DFT results

| formula | space group | case | expt. | theory | remark | surface formation energy [J m⁻²] |
|---|---|---|---|---|---|---|
| Cs5RbPtTe2 | Amm2 | (102) surface | - | r2SCAN+rVV10 | - | 0.30 |
| beta-W-type Nb₃In (1 1 0) surface | - | - | - | DFT (r2SCAN) | - | 2.08 |
| Cs2SrF4 | I4/mmm | (110) surface | - | r2SCAN+rVV10 | - | 0.40 |
| Mg₄(SO₄)₃(SeO₄) | P-4m2 | (1 0 0) face | - | DFT (r2SCAN) | - | 0.36 |
| Cu2PoO4 | I41/a | (100) surface | - | r2SCAN+U+rVV10 | - | 1.52 |
| Ti₈Ga₂Sb₃N₄ (0001) surface | R3 | - | - | DFT-PBEsol | - | 0.07 |
| K4BaO(CN2)2 | C2/m | (010) surface | - | DFT (r2SCAN) | - | 0.25 |
| Mo₂N₃ (0 1 0) surface | Cmcm | - | - | DFT-PBEsol | - | 1.68 |
| GaAlGeO₅ (1 0 0) surface | P2₁/c | - | - | DFT (r2SCAN) | - | 1.13 |
| YPd (1 5 0) surface | Cmcm | - | - | DFT (r2SCAN) | - | 1.26 |
| BeAl₂C₂ (1 0 2) surface | I-42d | - | - | DFT-PBEsol | - | 2.21 |
| NiIr₂ (0 1 3) surface | Immm | non-spin-polarized | - | DFT (r2SCAN) | - | 2.49 |
| Ti₁₈O₁₇N₁₃ (0 1 1) surface | Amm2 | - | - | DFT (r2SCAN) | - | 1.20 |
| Pt₃Te₇ (0001) surface | P-3 | - | - | r2SCAN+rVV10 | - | 0.36 |
| SrLaSiO3N | Pnma | (001) surface | - | DFT (r2SCAN) | - | 0.76 |
| Mn2Ni3Ga | P63/mmc | (20-21) surface | - | DFT (r2SCAN) | - | 1.96 |
| CdZn₂Sn₃N₆ (11-22) surface | P31m | - | - | r2SCAN+rVV10 | - | 1.63 |
| BaLa₅Sb₆ (1 3 1) surface | C2/m | - | - | DFT (r2SCAN) | - | 0.49 |
| AgInZrF8 | P-1 | (1-10) surface | - | DFT (r2SCAN) | - | 0.43 |
| LaBiGa₂O₆ (1 0 1) surface | Cmc2₁ | - | - | DFT (r2SCAN) | - | 1.19 |
| LiMgSb (1 0 2) surface | P4₂/mmc | - | - | r2SCAN+rVV10 | - | 0.51 |
| pure-silica chabazite (SiO₂) | R-3m | (0001) face, different surface termination | SiO2 (amorphous): mean surface energy = 0.26 J/m² (siloxane (Si-O-Si) surface) | r2SCAN+rVV10 | may be polar | 1.96 |
| double perovskite Sr2AlTaO6 | Fm-3m | (210) surface | - | DFT (r2SCAN) | - | 1.58 |
| YNi₃Cu₂ (11-20) surface | P6/mmm | non-spin-polarized | - | DFT (r2SCAN) | - | 1.90 |
| MnGe₂O₆ (2 1 0) surface | P4₂/mnm | - | - | r2SCAN+U | may be polar | 1.36 |
| Hf₂V₃Si (11-20) surface | P6₃/mmc | - | - | DFT (r2SCAN) | - | 2.01 |
| Fe₃NiAl₄ (1 1 0) surface | P4/mmm | - | - | DFT (r2SCAN) | - | 1.82 |
| Li₂Ti₉N₁₂ (0 0 1) surface | C2/m | - | - | DFT-PBEsol | - | 0.56 |
| Mg11V10O21 | P-3m1 | (0001) surface | - | DFT (r2SCAN) | - | 3.31 |
| YCu₃Au₂ (11-23) surface | R3m | - | - | DFT (r2SCAN) | - | 1.42 |
| CaRuGe₃ (1 1 0) surface | Pm-3n | - | - | DFT (r2SCAN) | - | 1.10 |
| LiScHf₄Zr₁₅O₃₉ (1 0 0) surface | P1 | - | - | DFT (r2SCAN) | - | 1.27 |